hybrid DFT (HSE06) gives interstitial silver in zinc blende BN (in the lowest-energy configuration along its migration path) (remark: not checked against measurements) a relaxation volume (charge +1, Fermi level at the valence band top) of 21.7 Å³ and a relaxation volume (charge +1, Fermi level at the conduction band bottom) of 22.3 Å³.
PBEsol on r2SCAN+rVV10 geometries gives a slab model of the orthorhombic Pca21 Hf0.5Zr0.5O2 (001) surface (free-standing, 6 cation layers) (c-axis polarization, Hf and Zr occupying alternate planes, 1×2 lateral cell, adsorbed F⁻ on the positive face and F on O sites on the negative face, each at a coverage of 3 per 53 Å²) (remark: not checked against measurements; includes the effect of the field from its faces' net charge; it may have no barrier to the lower form; rough, as the bare film leaves this phase; only metastable) an energy change from the bare film (per pair of charges put on the faces, taking up HF and giving off H2O, negative if favorable) of -2.057 eV.
DFT (r2SCAN) predicts that Zn-doped 4H-SiC (P6₃mc, 1.3×10²¹ cm⁻³, 2.78% of C sites substituted) (periodic neutral dopants, site beside 4 Si (hexagonal), r2SCAN lattice of the undoped material, dopant site symmetry 3m) (remark: not checked against measurements; another form is close in energy, and other methods may prefer it) has a lattice strain along c if the cell were freed of 1.091 %, a lattice strain perpendicular to c if the cell were freed of 0.473 %, a linear lattice strain per dopant density of 5.05 Å³ and a calculated change in the band gap from the dopants' lattice strain alone of -0.030 eV.
DFT (r2SCAN) gives an O atom (bonded to 3 In and 1 Ga at 1.85 to 2.34 Å) in amorphous In-Ga oxide (In:Ga = 1:1) (defect-free, quenched sample 7) (remark: such values missed their lab check; a learned potential made the glass) a quadrupole coupling C_Q of ¹⁷O of -2.60 MHz and a field-gradient asymmetry η of 0.73.
r2SCAN + Kubo-Greenwood on PBEsol geometries gives randomly placed Ta atoms on W sites in W (space group Im-3m) (concentration of 6.0 per 100 host sites, no thermal vibrations, isotropic average) (remark: the extrapolation to zero broadening is over 20% unsure; spin-orbit coupling, which is left out, would probably raise it) a residual resistivity of 1.8 μΩ cm and a residual resistivity per defect concentration of 0.30 μΩ cm per % of sites.
harmonic transition-state theory on optB88-vdW//rev-vdW-DF2 predicts that the reaction Ru(CH2CHCH2)2(cod)* → Ru(CH2CHCH2)(CH2CHCH)(cod)* + H* on Ru(0001) precovered with 7.5 O per nm² (1.59 nm² cell, cod: 1,5-cyclooctadiene) (remark: the same calculation in rev-vdW-DF2 missed its lab check on clean surfaces' barriers; may be too fast, as any rise to the separated fragments isn't counted) has a log10 of the forward rate constant in s⁻¹ (200 °C) of 6.7, a log10 of the forward rate constant in s⁻¹ (300 °C) of 7.7 and a log10 of the forward rate constant in s⁻¹ (400 °C) of 8.5.
r2SCAN+rVV10 predicts that a cluster of 3 indium atoms on the otherwise adsorbate-free (110) face of rutile TiO2 (energetically preferred 3D or upright adsorption geometry) (remark: depends on the slab's thickness) has a shortest In-In distance within the cluster of 3.09 Å, a shortest distance to a surface O atom of 2.17 Å, a net Bader charge on the cluster of 2.14 e, a net Hirshfeld spin moment on the cluster of 0.0 μB and an adhesion energy against the free cluster frozen in this shape (positive if bound) of 3.75 eV.
LAK on r2SCAN geometries predicts that CdTe (F-43m) with Al replacing 6.25% of the Cd atoms (9.0×10²⁰ cm⁻³) (ordered neutral dopants, r2SCAN+rVV10 lattice parameters of the pristine host, spin-orbit coupling neglected) (remark: not checked against measurements; the sampled k-points may miss some valleys) has a Fermi level above the conduction band edge (undoped host with as many electrons in jellium) of 1.094 eV.
HSE06 on r2SCAN geometries predicts that a Zn atom (bonded to 4 O; 3.60 Å from the defect) at interstitial H (charge -1; as H on metal; nearest metals Ga at 1.7 Å, Zn at 1.7 Å, Ga at 2.6 Å, Zn at 2.9 Å and Zn at 3.3 Å) in amorphous Ga-Zn mixed oxide with a molar Ga-to-Zn ratio of 1:2 (remark: such values missed their lab check; a learned potential made the glass; usually not the lowest form at this charge) has a quadrupole coupling C_Q of ⁶⁷Zn of -21.0 MHz.
DD-RSH-CAM gives interstitial oxygen in ordered GeSe0.25S0.75 (space group P-1) (alloy with an ordered atomic arrangement) a distance from the O atom to its nearest neighbour, Ge (charge 0) of 1.71 Å and a distance from the O atom to its nearest neighbour, Ge (charge -2) of 1.91 Å.
DFT (r2SCAN) gives cleavage through a sheet of Nb on Mo sites in the (100) plane of Mo (space group Im-3m) (Nb areal density 2.52 nm⁻², i.e. 1 per 4 in-plane primitive cells, uncharged cell, interlayer spacing 1.58 Å at the cut) (remark: not checked against measurements; may be of another magnetic state; r2SCAN probably overstates the clean faces' magnetism) a relaxed work of separation (both faces together) of 6.76 J/m².
LAK on r2SCAN geometries gives an O atom (bonded to 4 In; 3.47 Å from the defect) at an O vacancy with one H 2.1 Å away (charge -1; as H on metal; the missing O was bonded to 3 In; the metals nearest to the vacant site are In at 1.7 Å, In at 1.8 Å, In at 2.2 Å, In at 3.6 Å and In at 3.9 Å) in amorphous In-Zn oxide (In:Zn = 5:1) (remark: such values missed their lab check; a learned potential made the glass; the structure isn't a minimum in HSE06; metals trap two of the electrons, and in HSE06 such forms are almost never as stable as charge +1) a quadrupole coupling C_Q of ¹⁷O of 3.33 MHz.
r2SCAN+rVV10 predicts that a gain peak (mostly the rock of CH3 bonded to N) in the infrared difference spectrum (after less before, reacting groups only, field normal to the surface, 20 cm-1 line width) of the step N-H* + Hf(NEtMe)4 → N-Hf(NEtMe)3* + HNEtMe on Si(100)-(2×1), with one NH2 and one H on each dimer, and every NH2 on the same side of the row (1.2 nm² cell) (remark: the product may have lower forms) has a harmonic wavenumber of 1225 cm-1.
ωB97X-D3(BJ) gives gaseous Cu(acac)(thf)⁻ (doublet, in loosely held pieces, anion of: (acetylacetonato)(tetrahydrofuran)copper) (remark: the ion is at best metastable) a Hirshfeld charge on the Cu atom of -0.27 e and a Hirshfeld spin population on the Cu atom of 0.90.
B3LYP-D4/C-PCM predicts that the aqueous oxidation of the Si-Ge bond of Si(GeH3)2(OH)-GeH3 (a cluster model of SiGe) by H2O2 with F⁻ (3 further explicit waters, etchant at 1 mol/L, its parts already together, multistep oxidation) (remark: this method missed its lab check; ωB97M-V's barriers for Ge and SiGe are far above those from measured etch rates) has a Gibbs energy rise at 25 °C (between the two points that set ωB97M-V's barrier) of 75.1 kJ/mol.
r2SCAN ΔSCF on r2SCAN+rVV10 geometries predicts that a surface Ta atom (bonded to 5 N, and to Si of the adsorbate; 0.6 Å below the adsorbate-free surface's top heavy atom) beside intact adsorbed Si2Cl6 on uncovered, distorted (100) face of TaN in its cubic phase (surface coverage 0.65 nm⁻²) (remark: its lab check passed, but had no case like this; the thin slab distorts; the surface is metastable, as it has a lower form; partly dissociated, with a bond stretched by over 18%; the slab is probably too thin, so it may be 0.4 eV off) has a core-level Ta 4f7/2 binding-energy shift (relative to the substrate's own line) of -0.22 eV, an initial-state part of the Ta 4f7/2 shift (relative to the substrate's own line) of -0.39 eV and a final-state (screening) part of the Ta 4f7/2 shift (relative to the substrate's own line) of 0.17 eV.
DFT (r2SCAN) predicts that a germanium vacancy defect next to a phosphorus-for-silicon substitution in zinc blende Si0.5Ge0.5 (space group F-43m) (atomically ordered alloy, net magnetization 1 μB/cell (q = 0), 0 μB/cell (q = -1)) (remark: the same atoms are lower as another defect; such energies were too low in their lab check) has a vertical emission energy if radiative (electron capture at charge 0) of 0.21 eV and a vertical photoionization energy (hole release from charge 0) of 0.56 eV.
r2SCAN with a full core hole gives an O atom (neighbours Ga at 1.77 Å (which has 3 O), In at 2.18 Å (5 O), In at 2.21 Å (5 O); 2.66 Å from the defect) at an O vacancy (charge +2; the missing O was bonded to 1 In, 1 Ga and 2 Zn; nearest metals Ga at 2.4 Å, In at 2.5 Å, Zn at 2.5 Å, Zn at 2.8 Å and Ga at 3.2 Å) in low-density amorphous InGaZnO4 (5.53 g/cm³) (broadening of 1 eV, energy axis shifted so the ZnO peak matches experiment) (remark: not checked against measurements; a learned potential made the glass) a peak cross-section of the O K-edge absorption (1st of 4 peaks) of 1.12 Mb, a peak cross-section of the O K-edge absorption (2nd of 4 peaks) of 0.83 Mb, a peak cross-section of the O K-edge absorption (3rd of 4 peaks) of 0.59 Mb and a peak cross-section of the O K-edge absorption (4th of 4 peaks) of 0.40 Mb.
ωB97X-D3(BJ) predicts that gaseous Mo((CH3)3CN)2(SiH3)Cl has a dipole moment of 4.40 D.
ωB97M-V//ωB97X-D3(BJ) gives the protolytic elimination of H2 from GeH2(OCH3)2 + CH3OH to form GeH(OCH3)3 in the gas phase (remark: this method missed its lab check on activation energies) an activation enthalpy at 298 K (from separated reactants, singlet path) of 135.8 kJ/mol.
r2SCAN+rVV10 on rev-vdW-DF2 geometries gives an ordered monolayer of the thiol C8H18S (R-SH → RS* + ½ H2, R = octyl) on pristine Cu(110) (areal density 4.46 nm⁻², 2-molecule supercell) (remark: not checked against measurements; without the metal adatoms that real thiolates bind; a thicker slab binds a little more weakly) a reaction energy per molecule (from the uncoated surface and the gas, negative if favourable) of -2.33 eV.
LAK with a full core hole on r2SCAN geometries gives an O atom (of a hydroxyl; neighbours Zn at 1.90 Å (which has 4 O), Zn at 1.95 Å (4 O), Ga at 2.26 Å (5 O); H at 1.005 Å; 1.01 Å from the defect) at interstitial H (charge +1; as a hydroxyl; nearest metals Ga at 2.3 Å, Zn at 2.4 Å, Zn at 2.4 Å, Ga at 2.7 Å and Ga at 3.0 Å) in a-In–Ga–Zn–O with cation ratio In:Ga:Zn = 1:4:1 (broadening of 1 eV, energy axis shifted so the ZnO peak matches experiment) (remark: not checked against measurements; a learned potential made the glass) a peak cross-section of the O K-edge absorption (1st of 4 peaks) of 0.94 Mb, a peak cross-section of the O K-edge absorption (2nd of 4 peaks) of 1.14 Mb, a peak cross-section of the O K-edge absorption (3rd of 4 peaks) of 1.34 Mb and a peak cross-section of the O K-edge absorption (4th of 4 peaks) of 0.48 Mb.
optB88-vdW//rev-vdW-DF2 gives adsorbed NH on Rh(100) (remark: the same calculation in rev-vdW-DF2 missed its lab check) a formation energy (against NH3(g) and H2(g)) of -0.44 eV.
hybrid DFT (HSE06) predicts that La on Hf's site next to Lu on Hf's site in monoclinic HfO2 (space group P21/c) (charge -1, spin 1/2, about C1 symmetry, nucleus: O with 1 Hf at 2.07 Å, 1 O at 2.13 Å, 1 Lu at 2.14 Å and 1 La at 2.30 Å, with the most spin) (remark: this charge is never the stable one) has a principal ¹⁷O hyperfine value (smallest in size) of 32.4 MHz, a principal ¹⁷O hyperfine value (middle in size) of 33.7 MHz, a principal ¹⁷O hyperfine value (largest in size) of -231 MHz and a core-polarization part of the isotropic ¹⁷O hyperfine coupling of 75.6 MHz.
DFT (r2SCAN) predicts that BAs (space group F-43m) (under uniaxial tension along [210], all other stress components relaxed) has a transverse strain (perpendicular to the load and to [001], at 15% tensile strain) of -0.4 %, a transverse strain (perpendicular to the load and to [001], at 17.5% tensile strain) of -0.3 %, a transverse strain (perpendicular to the load and to [001], at 20% tensile strain) of -0.2 %, a transverse strain (perpendicular to the load and to [001], at 22.5% tensile strain) of -0.1 %, a transverse strain (perpendicular to the load and to [001], at 25% tensile strain) of 0.0 % and a transverse strain (perpendicular to the load and to [001], at 27.5% tensile strain) of 0.1 %.
r2SCAN+rVV10 predicts that the reaction HF(g) → HF(surface, split or whole) on α-quartz SiO2(10-10) with 7.6 vicinal silanols per nm², after adsorbing 4.6 HF per nm² (A = 1.31 nm² per surface cell) (remark: not checked against measurements) has a mean reaction energy (from zero up to this coverage) of -0.85 eV and a mean reaction energy (from 3.1 per nm² up to this coverage) of -0.84 eV.
harmonic transition-state theory on rev-vdW-DF2 gives CH3CH2I(ads) → CH3CHI(ads) + H(ads) on the Ni(111) surface (remark: this method missed its lab check on barriers; the path may rise further; only an estimate, as no saddle converged; a reactant or product has no intact minimum; further bonds break past the saddle) a log10 of the forward rate constant in s⁻¹ (200 °C) of 8.9, a log10 of the forward rate constant in s⁻¹ (300 °C) of 9.4, a log10 of the forward rate constant in s⁻¹ (400 °C) of 9.7 and a log10 of the reaction probability per collision from the gas (300 °C) of 0.0.
r2SCAN on HSE06 geometries predicts that the nitrogen self-interstitial next to a scandium-for-gallium substitution in hexagonal GaN (charge +2, spin 1/2, about Cs symmetry, nucleus: N with 1 N at 1.18 Å, 1 Ga at 2.04 Å and 1 Sc at 2.37 Å, part of the defect and with the most spin, mean of 2 alike) (remark: in a test radical the isotropic part was over 25% off the all-electron value) has an isotropic ¹⁴N hyperfine coupling a of 19.9 MHz and an axial ¹⁴N hyperfine coupling b (A∥ = a + 2b) of 20.9 MHz.
LAK + Landauer transport predicts that F at the Σ3 (111)[1-10] symmetric tilt grain boundary (coherent twin) in fcc Ir (substituting for Ir, 1.3 solute atoms per nm²) (remark: the same calculation in r2SCAN missed its lab check on pure metals' clean boundaries; may not be converged) has a specific resistance added to the clean boundary's of 0.138 fΩ m², a specific resistance of 0.238 fΩ m², a mean electron reflection probability of 30.7 % and a Landauer conductance per area of 1.290 ×10¹⁵ S/m².
DFT (r2SCAN) gives an O atom (bonded to 2 Ga and 2 Zn; 3.73 Å from the defect) at an O vacancy holding one H (charge -1; as H on metal; the missing O was bonded to 1 Ga and 3 Zn; nearest metals Zn at 1.7 Å, Zn at 1.9 Å, Ga at 2.2 Å, Zn at 2.6 Å and Ga at 3.2 Å) in amorphous Ga-Zn mixed oxide with a molar Ga-to-Zn ratio of 1:1 (remark: not checked against measurements; a learned potential made the glass; metals trap two of the electrons; without the cell's charged background, about 0.2 eV higher per unit of positive charge; with the core hole its sign may differ) an initial-state O 1s binding-energy shift (relative to its element's mean in the defect-free film) of -0.16 eV and an initial-state O 1s binding-energy shift (relative to the same atom without the defect) of -0.16 eV.
DFT (r2SCAN) gives an O atom (bonded to 1 Ga and 3 Zn; 2.81 Å from the defect) at an O vacancy holding one H (charge -1; as H on metal; the missing O was bonded to 1 Ga and 3 Zn; nearest metals Ga at 1.7 Å, Zn at 1.8 Å, Zn at 2.3 Å, Zn at 2.6 Å and Zn at 3.1 Å) in amorphous Ga-Zn mixed oxide with a molar Ga-to-Zn ratio of 1:5 (remark: such values missed their lab check; a learned potential made the glass; it may ionize in a larger cell; metals trap two of the electrons, and in HSE06 such forms are almost never as stable as charge +1) a quadrupole coupling C_Q of ¹⁷O of 2.54 MHz and a field-gradient asymmetry η of 0.88.
HISS predicts that a carbon-for-oxygen substitution in zincite (ZnO) (total magnetization (μB): 0 for q = +6, 1 for q = +5, metastable minimum for q = +6) (remark: one charge is never the lowest (negative U); an unsure charge correction; from an extrapolated curve; such values missed their lab check) has a relaxation energy (charge +5, from the geometry of charge +6) of 1.34 eV.